First-principles data

compound & case & theory & remark & mean initial-state N 1s binding-energy shift (relative to the mean line inside the electrode) [eV] & lowest initial-state N 1s binding-energy shift (relative to the mean line inside the electrode) [eV] & highest initial-state N 1s binding-energy shift (relative to the mean line inside the electrode) [eV] \\
\hline
TiN(001)/a-Al₂O₃/TiN(001) stack & model's 12 N atoms bonded to five Ti in the electrode in a stack & PBEsol on r2SCAN geometries & atoms' shifts narrowly missed their lab check; one small model of the interface; the stack has a lower, rebuilt form & -0.25 & -0.41 & -0.11 \\
metal-insulator-metal stack (amorphous Ta₂O₅, TiN(001) electrodes, O excess of 5.2 atoms/nm²) & model's 24 N atoms bonded to five Ti in the electrode in a stack & PBEsol on r2SCAN geometries & atoms' shifts narrowly missed their lab check; one small model of the interface & -0.75 & -0.88 & -0.62 \\